oxygen vacancy (V_O) in the vicinity of the HfO₂/GaAs(110) interface, 0.8 Å into the amorphous HfO2 from interface 1, the upper (110) face of GaAs against HfO2, at a site bonded to 1 Ga + 2 Hf | hybrid DFT (HSE06) (remark: one site in one model; one charge is only metastable; a lower structure may be missing; this method missed its lab check; includes rebonding) | ε_vert(+2→+1) − E_VBM(GaAs) 0.53 eV | E_relax after vertical transition (+2 → +1) 0.69 eV | mass-weighted structural difference between the equilibrium geometries in charge states +2 and +1 6.2 amu^½ Å